DFT results

Ni₂PtCo₃ (P3m1) was studied in LAK, where its electronic density of states near the Fermi level (within about 0.2 eV) equals 0.819 states/eV per atom, its DOS spin polarization near E_F equals -68.98 % and its maximum local spin moment equals 2.031 μ_B.
Within HSEsol, ZnRh₃Sr₂ (R3̄m) (on the lattice of La2Rh3Zn) is found to have an electronic density of states near the Fermi level (within about 0.2 eV) of 0.297 states/eV per atom.
Within WC, Ni₂PdRuSi₂ (P4mm) is found to have an electronic density of states near the Fermi level (within about 0.2 eV) of 0.568 states/eV per atom.
Within GAM, TiZr₂HfN₄ (Pmmm) is found to have an electronic density of states near the Fermi level (within about 0.2 eV) of 0.383 states/eV per atom.
Within DFT-HSE06, Pt₂IrW₃ (P4/mmm) (on the lattice of Nb3IrPt2) is found to have an electronic density of states near the Fermi level (within about 0.2 eV) of 0.441 states/eV per atom.
Ni₅Nb (Cmmm) was studied in DFT-PBEsol (remark: doubtful: the average over energy may be far from the value at the Fermi level itself, and can even change the other way), where its electronic density of states near the Fermi level (within about 0.2 eV) equals 0.852 states/eV per atom.
Ir₂SrB₂ (Fddd) was studied in DFT-r2SCAN, where its electronic density of states near the Fermi level (within about 0.2 eV) equals 0.158 states/eV per atom.
HfCr2 (Fd-3m) was studied in DFT (LDA), where its electronic density of states near the Fermi level (within about 0.2 eV) equals 0.572 states/eV per atom.
Within r2SCAN+SOC, Zn₂Pd₂La₄BC (I4/mmm) is found to have an electronic density of states near the Fermi level (within about 0.2 eV) of 0.582 states/eV per atom.
NiHfZrSi₃ (Amm2) was studied in DFT-PBEsol, where its electronic density of states near the Fermi level (within about 0.2 eV) equals 0.576 states/eV per atom, its isotropic shear modulus μ (Hill approximation) equals 62.08 GPa, its isotropic Young's modulus in the Voigt–Reuss–Hill (VRH) scheme equals 161.4 GPa, its polycrystalline Poisson's ratio ν (Hill average) equals 0.300, its speed of sound (longitudinal, polycrystalline) equals 5.490 km s⁻¹ and its aggregate shear-wave velocity V_S equals 2.934 km s⁻¹.
TiV2Mo (F-43m) was studied in DFT-HSE06, where its electronic density of states near the Fermi level (within about 0.2 eV) equals 1.340 states/eV per atom and its average band velocity magnitude at E_F equals 4.569 10⁵ m/s.
Within DFT-PBEsol, Co₄Si (I4/m) (-1% uniaxial strain along [001]) is found to have an electronic density of states near the Fermi level (within about 0.2 eV) of 1.310 states/eV per atom, a DOS spin polarization near E_F of -44.00 %, a maximum local spin moment of 1.076 μ_B, a strain energy of 0.577 meV/atom and a longitudinal stress in uniaxial tension (+) or compression (−) of -1.923 GPa.
ZnSrSi (P6₃/mmc) was studied in r2SCAN+D4, where its electronic density of states near the Fermi level (within about 0.2 eV) equals 0.175 states/eV per atom.
Pt3Rh (Pm-3m) was studied in DFT-HSE06, where its electronic density of states near the Fermi level (within about 0.2 eV) equals 1.308 states/eV per atom.
Mg2ZnCu3 (R-3m) was studied in WC, where its electronic density of states near the Fermi level (within about 0.2 eV) equals 0.390 states/eV per atom.
ZrTiTe4 (P2/m) (+1.2% biaxial strain in the (100) plane) was studied in r2SCAN+rVV10, where its electronic density of states near the Fermi level (within about 0.2 eV) equals 0.310 states/eV per atom.
InPt₂Al (Cmcm) was studied in HISS, where its electronic density of states near the Fermi level (within about 0.2 eV) equals 0.229 states/eV per atom.
Within SCAN, Ti₂S₂SeTe (P3m1) is found to have an electronic density of states near the Fermi level (within about 0.2 eV) of 0.345 states/eV per atom.
Within DFT-r2SCAN, SnAuSr (P4/nmm) is found to have an electronic density of states near the Fermi level (within about 0.2 eV) of 0.549 states/eV per atom, a ħω_p (directional average) of 4.075 eV, a bare in-plane plasma frequency ω_p,ab of 4.829 eV, a Drude ħω_p (c-axis component) of 1.784 eV, a direction-averaged ρλ of 18.01 10⁻¹⁶ Ω m² and a ρ_0λ within the basal plane of 12.87 10⁻¹⁶ Ω m².
Within DFT (LDA), Ca₂SbPtN₂ (Pmmm) is found to have an electronic density of states near the Fermi level (within about 0.2 eV) of 0.331 states/eV per atom.
Within BLYP, InPdMg₅ (P4/mmm) is found to have an electronic density of states near the Fermi level (within about 0.2 eV) of 0.355 states/eV per atom.
SnTaBa₂O₆ (P4/mmm) (-0.75% uniaxial strain along [110]) was studied in r2SCAN+SOC, where its electronic density of states near the Fermi level (within about 0.2 eV) equals 0.110 states/eV per atom, its strain energy equals 0.566 meV/atom and its longitudinal stress in uniaxial tension (+) or compression (−) equals -1.681 GPa.
Within DFT-PBEsol, GaTiB (P6̄m2) (+1% biaxial strain in the (0001) plane, other dimensions held) is found to have an electronic density of states near the Fermi level (within about 0.2 eV) of 0.168 states/eV per atom, an average band velocity magnitude at E_F of 3.176 10⁵ m/s, a strain energy of 3.604 meV/atom and an average in-plane stress (tensile positive) of 4.673 GPa.
Within LAK, GaMo₄C₂As (P6̄m2) (on the lattice of V4GaC2As) is found to have an electronic density of states near the Fermi level (within about 0.2 eV) of 0.515 states/eV per atom.